First-principles data

With PBEsol, we obtain for Al at the Σ9 (221)[1-10] symmetric tilt grain boundary in fcc Rh (1.15 solute atoms per nm²) (remark: the same calculation in r2SCAN missed its lab check) a strongest-binding-site segregation energy, relative to the most stable site in bulk Rh (negative if bound) of -0.08 eV.